Calculated properties

We ran r2SCAN+rVV10 on monoclinic Cd2Pb2As3P (100) (C2, monoclinic) and found that its surface energy γ is 0.53 J/m².
When hexagonal Sc3RhAl3Ge2 (11-21) (P-62m, hexagonal) is calculated with r2SCAN+rVV10, the surface energy γ is 1.70 J/m².
We ran r2SCAN+rVV10 on monoclinic CsSb2O4(PO4) (C2/m, monoclinic) and found that its E_form is -1.98 eV/atom.
We ran LDA on rhombohedral Sc4HfN4 (R-3m, rhombohedral) and found that its total magnetic moment per atom is 0.00 μ_B/atom.